DFT results

Crystal & Space group & Functional & Remark & Result \\
\hline
NiAlP & F-43m & DFT-r2SCAN & - & optical dielectric constant (real part, 633 nm) 15; imaginary dielectric function ε$_{2}$(633 nm) 10 \\
NiPt & Cm, No. 8 & DFT-r2SCAN & metallic, and in good metals electrons carry most of the heat & ratio of bulk modulus to shear modulus 2.60; P-wave velocity V$_{P}$ 4.55 km/s; transverse wave speed c$_{T}$ 2.30 km/s; average acoustic velocity 2.57 km/s; T$_{Debye}$ 324 K; minimal lattice thermal conductivity (k$_{min}$) 0.91 W/mK \\